First-principles data

crystal; space group; system; method; remark; result
(001)-oriented LiZn surface; Fd-3m, No. 227; 8.9 Å slab; PBE+D3(BJ); doubtful: it includes the strain energy of another functional's geometry; surface energy γ 1.3 J/m²
lautite (CuAsS); -; (100) facet, 16.8 Å slab; DFT-LDA; -; "average distance from each atom to its closest neighbor 2.229 Å; z_max − z_min of the slab's atomic positions 15.09 Å; separation of the closest pair of atoms 2.176 Å"